| Crystal | Space group | System | Theory | Computed largest E_g near the Fermi energy [eV] | Computed energy separation between the highest filled and lowest empty states [eV] |
|---|---|---|---|---|---|
| ordered GaSe0.625S0.375 | P3m1 | neutral Ga vacancy (site 1 of 8), 48-atom supercell | r²SCAN+rVV10 | 1.186 | 0.000 |